According to r2SCAN, LiLuW2O8 [P2/c] has a clamped-ion permittivity ε_∞ computed with the r2SCAN functional of 4.15.

According to r2SCAN, BaYCuS3 [Cmcm] has a clamped-ion permittivity ε_∞ computed with the r2SCAN functional of 6.01.

At the r2SCAN level, Ca2Mg2P3 [C2/m] shows a clamped-ion permittivity ε_∞ computed with the r2SCAN functional of 7.89.

At the r2SCAN level, Cu2ZnIn2S5 [C2221] shows a clamped-ion permittivity ε_∞ computed with the r2SCAN functional of 7.82.

According to r2SCAN, AgZn2GaO4 [I-42m] has a clamped-ion permittivity ε_∞ computed with the r2SCAN functional of 4.93.

According to r2SCAN, Cd2ZnO3 [Imm2] has a clamped-ion permittivity ε_∞ computed with the r2SCAN functional of 7.31.

According to r2SCAN, CdSnAsP [Cc] has a clamped-ion permittivity ε_∞ computed with the r2SCAN functional of 12.30.

According to r2SCAN, ZnAl2Se2S2 [C2] has a clamped-ion permittivity ε_∞ computed with the r2SCAN functional of 5.18.

At the r2SCAN level, SrHgS2 [R-3m] shows a clamped-ion permittivity ε_∞ computed with the r2SCAN functional of 3.91.

According to r2SCAN, CaS3O10 [P21/c] has a clamped-ion permittivity ε_∞ computed with the r2SCAN functional of 2.38.

According to r2SCAN, CaSn2O3 [Pcca] has a clamped-ion permittivity ε_∞ computed with the r2SCAN functional of 3.95.

According to r2SCAN, chalcopyrite CuBSe2 has a clamped-ion permittivity ε_∞ computed with the r2SCAN functional of 8.83.

According to r2SCAN, RbLaW2O8 [C2/m] has a clamped-ion permittivity ε_∞ computed with the r2SCAN functional of 3.86.

At the r2SCAN level, CdSiAsP [Cc] shows a clamped-ion permittivity ε_∞ computed with the r2SCAN functional of 10.40.

According to r2SCAN, MgZn3Se4 [P-43m] has a clamped-ion permittivity ε_∞ computed with the r2SCAN functional of 5.78.

At the r2SCAN level, Ca3Ge4 [P63/m] shows a clamped-ion permittivity ε_∞ computed with the r2SCAN functional of 21.08.